| formula | system | functional | remark | relative energy with respect to AbA BcB stacking [meV per unit cell] | interlayer spacing d (between the facing atomic planes) [angstrom] |
|---|---|---|---|---|---|
| two-layer WSSe stack with atomic planes Se, W, S, S, W, Se from bottom to top, in AbA AbA stacking | with +2% biaxial strain applied, stacking notation starts at the bottom, capitals mark anions | LDA | not checked against measurements | 75.90 | 3.647 |